Calculated properties

Q: What does DFT (PBE) give for titanium palladium silicide (TiPdSi₂) [#31]?
A: The density of states N(E) averaged over approximately EF ± 0.2 eV is 0.419 states/eV per atom.

Q: What does DFT (PBEsol) give for a (11-20) film of Hf (about 10 Å thick, with Nb for the outermost Hf)?
A: The density of states N(E) averaged over approximately EF ± 0.2 eV is 1.762 states/eV per atom.

Task: estimate the DFT-LDA result for the (11-20) surface of YSc2AlN4 [R3m] (7.9 Å film).
Answer: specific surface energy 2.67 J/m2

Q: What does DFT (PBE) give for a neutral Ni-on-Al antisite defect in intermetallic RhNiAl₂ [#123] (cell size N_atoms = 32)?
A: The density of states N(E) averaged over approximately EF ± 0.4 eV is 0.453 states/eV per atom.

Q: What does DFT (PBEsol) give for ordered Zn₀.₂₅Cd₀.₇₅Te [#215]?
A: The double refraction (ne − no) is 0.000.

Task: estimate the PBE+D3 result for the (100) surface of cadmium zinc telluride (Cd₂ZnTe₃) [#119] (6.9 Å thin film).
Answer: theoretical minimum direct energy gap 1.642 eV

Q: What does rev-vdW-DF2 give for an atomically thin sheet of Ge₂Sb₂Se₅ [#164] (1-layer-thick film)?
A: The ionization potential (IP) is 5.48 eV.

Task: estimate the PBE0 result for a neutral Sn-on-Si antisite defect (next to 2 Si and 2 Sn) in ordered Si₀.₅Ge₀.₂₅Sn₀.₂₅ [#25] (in-plane biaxial strain of +2%, (001)-oriented ({001} in the tetragonal setting), supercell size 32 atoms).
Answer: theoretical largest energy gap near the Fermi level 1.232 eV and theoretical HOMO-LUMO gap 1.232 eV